Calculated properties

Ta<sub>3</sub>Nb (Fm-3m) by r2SCAN meta-GGA (remark: doubtful: it includes the strain energy of another functional's geometry) -> alloy formation energy referenced to the Im-3m phases of tantalum and niobium 2.009 meV atom⁻¹